First-principles data

r2SCAN run on BAs (F-43m) with Cd on 6.25% of the B sites (2.3×10²¹ cm⁻³), periodic array of neutral dopants, at the undoped r2SCAN lattice, no spin-orbit coupling (remark: not checked against measurements; one dopant per cell can't show mixed charge states) finished: ratio of free-hole concentration to dopant concentration = 1
LAK on r²SCAN geometries run on GaAlAs₂:Mg (P-4m2, [Mg] = 3.4×10²⁰ cm⁻³, 3.12% of Al sites), neutral dopants arranged periodically in an ordered alloy, fixed undoped r2SCAN cell, without spin-orbit interaction (remark: not checked against measurements) finished: ratio of free-hole concentration to dopant concentration = 1
TASK on r²SCAN geometries run on GaAlAs₂:Zn (P-4m2, [Zn] = 6.8×10²⁰ cm⁻³, 6.25% of Ga sites), neutral dopants arranged periodically in an ordered alloy, fixed undoped r2SCAN cell, without spin-orbit interaction (remark: not checked against measurements) finished: ratio of free-hole concentration to dopant concentration = 1
LAK on r²SCAN geometries run on crystalline ZnTe (F-43m) containing 6.25 As_Te impurities per hundred Te sites (1.1×10²¹ cm⁻³), neutral dopants in a periodic supercell, lattice constants fixed at the undoped r2SCAN+rVV10 values, without SOC (remark: not checked against measurements) finished: ratio of free-hole concentration to dopant concentration = 1